DFT results

RuCo2NiSi8 (P4/mmm); revPBE; electronic DOS in a window of about ±0.4 eV centered on the Fermi energy 0.402 states/eV per atom
TiNbP2 (Imm2); DFT (PBE); formation energy per atom -1.02 eV per atom
1T-SnSe2 (P-3m1), sheet, 2 layers; PBE+D3(BJ); cleavage energy E_cl 0.37 J m⁻²
GaVC2 (11-20) surface (P63mc), 8.2 Å thick layer; DFT (LDA); electron affinity 4.39 eV